Formula	Space group	System	Functional	Remark	Result
the gas-phase reaction Hf(NMe2)3(NEtMe) → Hf(NMe2)3 + NEtMe	-	-	CCSD(T)//PBE0-D3(BJ)	not checked against measurements	reaction enthalpy for bond cleavage at 298 K 399.3 kJ mol⁻¹
amorphous HfO2 film surface with an areal OH density of 6.7/nm²	-	reaction Hf(NMe2)4 → HfC8H24N4(H)* (in which the surface's O-H bond parts, with what it took from the surface in brackets; Hf(NMe2)4 = tetrakis(dimethylamido)hafnium) at a full inhibitor layer of (diethylamino)trimethylsilane (bound by SiMe3(NEt2) + H* → SiC3H9* + C4H11N; 2.5 per nm²), 1.19 nm² supercell	rev-vdW-DF2//r2SCAN+rVV10	not checked against measurements; one patch of a glass that a learned potential made	TS energy relative to separated reactants -0.32 eV; surface reaction barrier starting from the adsorbed state 0.40 eV; change in transition-state energy on inhibition, inhibited minus uninhibited, most favourable site on each surface 1.55 eV
amorphous In-Ga-Zn-O (In:Ga:Zn = 1:1:4)	-	In atom (bonded to 5 O at 2.06 to 2.53 Å), pristine structure from quench run 4	HSE06 on r2SCAN geometries	such values missed their lab check, which had only other elements; a learned potential made the glass	¹¹⁵In nuclear quadrupole coupling constant (C_Q) 220 MHz
F occupying the oxygen site in underdense a-InGaZnO4 (ρ = 4.75 g cm⁻³)	-	O site, original bond lengths 1.86 Å (Ga) and 1.96, 2.00, 2.07 Å (Zn), Fermi energy at the CBM, relative to ½F2 and ½O2	DFT-r2SCAN	a learned potential made the glass; not checked against measurements; one site in one model; in a larger cell the conduction band may take its electrons	energy of formation for charge state -1 0.73 eV
reactant complex of the gas-phase abstraction Rh(acac)(cod) + H → Rh(cyclo[CH2CH2CHCHCH2CHCHCH])(acac) + H2	-	doublet; acac: acetylacetonate, cod: 1,5-cyclooctadiene	PBE0-D3(BJ)//ωB97X-D3(BJ)	not checked against measurements	enthalpy minus the summed enthalpies of the isolated reactants, all at 298 K -89.7 kJ mol⁻¹
oxygen-vacancy–hydrogen complex near the interface of an amorphous Al2O3 film on amorphous InGaZnO4	-	z = 0.4 Å into amorphous Al2O3, with z = 0 at interface 2	DFT-HSE06	one site in one model; includes a wider rearrangement of the stack; an unsure charge correction; a lower structure may be missing; the passivant doesn't stay bonded at the defect; not checked against measurements	passivation energy with respect to molecular H2 for EF at midgap of amorphous InGaZnO4 (exothermic < 0) -2.42 eV
Pca2_1 Hf0.5Zr0.5O2(001) ferroelectric capacitor with Co-terminated CoSi2(001) electrodes under short-circuit boundary conditions	-	8 cation planes thick, ordered alloy, fluorite-type CoSi2 strained to fit the film, abrupt single-domain model, polarization counted from cubic fluorite, polarized from bottom to top, with one O vacancy in the outermost layer at the top interface, one per 53 Å², neutral cell, planes counted from the interface that the polarization points away from	r2SCAN+rVV10	not checked against measurements; the electrode is strained by up to 5.1%	layer-averaged cation Bader charge (cation layer 1) 2.61 e; layer-averaged cation Bader charge (cation layer 2) 2.67 e; layer-averaged cation Bader charge (cation layer 3) 2.67 e; layer-averaged cation Bader charge (cation layer 4) 2.67 e; layer-averaged cation Bader charge (cation layer 5) 2.67 e; layer-averaged cation Bader charge (cation layer 6) 2.67 e
R3m InGaZnO4 with Nb substituted for 6.25% of the Ga atoms (7.7×10²⁰ cm⁻³)	-	crystalline, separate Ga and Zn layers, periodic dopants (q = 0, site sym. m), undoped r2SCAN cell, w/o SOC	TASK on r2SCAN geometries	not checked against measurements; another form is close in energy, and other methods may prefer it	mean energy of the lowest majority-spin Nb d level in the conduction band (above the valence band edge) 3.08 eV; bottom of the lowest majority-spin Nb d level in the conduction band (above the valence band edge) 3.08 eV; top of the lowest majority-spin Nb d level in the conduction band (above the valence band edge) 3.08 eV; occupancy of the lowest majority-spin Nb d level in the conduction band 100 %; share on Nb of the lowest majority-spin Nb d level in the conduction band 76 %
aqueous ligand substitution [SbF2(OH)4]⁻ + HF → [SbF3(OH)3]⁻ + H2O	-	-	PBE0-D3(BJ)/SMD//B3LYP-D4 with 12 explicit outer waters	not checked against measurements, and ωB97M-V/SMD's mean absolute error on binding constants is 1.8 log units	decimal logarithm of the equilibrium constant K at 25 °C 3.1
diamond cubic Si	Fd-3m	vacancy of Si, net spin 0 μB at charge +2 and 1 μB at charge +1	DD-r2SCAN	may be wrong, to judge by measurements; such values missed their lab check	Franck–Condon relaxation energy in charge state +2 after a vertical transition from charge state +1 0.11 eV; Huang–Rhys factor S for relaxation in charge state +2 from the geometry of charge state +1 6.2; effective phonon energy ħΩ in charge state +2, along the +2/+1 configuration coordinate 17 meV; Franck–Condon relaxation energy in charge state +1 after a vertical transition from charge state +2 0.08 eV; Huang–Rhys factor S for relaxation in charge state +1 from the geometry of charge state +2 4.6; effective phonon energy ħΩ in charge state +1, along the +2/+1 configuration coordinate 17 meV
gas-phase dissociative ionization e⁻ + ScEtCl2 → ScCl2 + C2H5⁺ + 2 e⁻	-	-	ωB97M-V//ωB97X-D3(BJ)	not checked against measurements; unsure, as CCSD(T) disagrees	thermochemical threshold at 0 K 10.85 eV
amorphous Si3N4, surface groups: 4.3 NH2/nm² + 4.3 NH/nm²	-	reaction [CH3O3S]* + Hf(NMe2)4 → NMe2* + [CH3O3S]Hf(NMe2)3 (Hf(NMe2)4 = tetrakis(dimethylamido)hafnium) at a full inhibitor layer of methanesulfonic acid (bound by MeSO3H + NH2* → CH3SO3* + NH3; 3.4 per nm²), less one molecule per cell,, 1.16 nm² supercell	rev-vdW-DF2//r2SCAN+rVV10	not checked against measurements; its edge-sharing tetrahedra may be unusually reactive; one patch of a glass that a learned potential made; the slab has a lower form	reaction energy to the adsorbed products, relative to the separated reactants -1.27 eV